crystal; space group; system; method; remark; work function [eV]; experiment
Rh8Pt; -; (110) film, about 11 Å thick ({100} on the underlying cubic axes); r²SCAN; -; 5.15; -
HfPd5Cu2; I4/mmm; (100) facet, d_slab = 10.0 Å; HSE; -; 4.39; -
TaNb2W8; C2/m; (001) facet, d_slab = 6.9 Å; N12; -; 3.51; -
Ti4GeSi; P4/mcc; (101) surface, 9.6 Å film; HSE; -; 3.59; -
ScHfAu4; -; (010) film, about 9 Å thick ({100} on the underlying tetragonal axes); GGA-PBEsol; -; 4.16; -
Sc2Pt2Ga3Al; Cm; (010) facet, d_slab = 8.4 Å; optB88-vdW; -; 4.64; -
Ta; Im-3m; (001) surface, 14.8 Å film; GGA-PBEsol; -; 3.88; work function = 4.15 eV (single crystal, (001) face)
Ta2Co3Si; P63/mmc; (10-10) facet, d_slab = 12.5 Å; GGA-PBEsol; -; 4.60; -
Co2Se3; R-3c; (0001) facet, d_slab = 10.3 Å; MS-PBEl; -; 4.52; -
HfZr3VN5; I4mm; (110) facet, d_slab = 6.7 Å; HSE12s; "not the ground state; doubtful: this k-mesh is coarse for a metal"; 2.09; -
Zr3CoAl3Sn2; P-62m; (10-10) facet, d_slab = 12.1 Å; GGA-PBEsol; -; 3.79; -
ScZrPSe; R3m; (11-20) surface, 9.2 Å film; v2-sregTM; -; 3.58; -
NbW4Mo5; P4/mmm; (110) facet, d_slab = 8.9 Å; HSEsol; -; 4.82; -
LaPtPdAl2; P4/nmm; (100) facet, d_slab = 4.4 Å; r²SCAN; -; 2.93; -
Sc2Se; P63/mmc; (10-11) facet, d_slab = 8.9 Å; r²SCAN+SOC; -; 3.35; -
SrAgZn2In; Imm2; (100) facet, d_slab = 8.7 Å; optPBE-vdW; -; 3.60; -